formula	symmetry	system	functional	result
LaTa3O9	C2/m	+0.8% uniaxial strain along [001]	DFT-PBEsol	energy relative to the unstrained structure 0.466 meV atom⁻¹; σ (uniaxial, tension positive) 1.459 GPa
CuGaI4	I-4	+0.75% biaxial strain in the (001) plane	DFT-PBE	energy relative to the unstrained structure 0.335 meV atom⁻¹; mean biaxial stress (tension positive) 0.043 GPa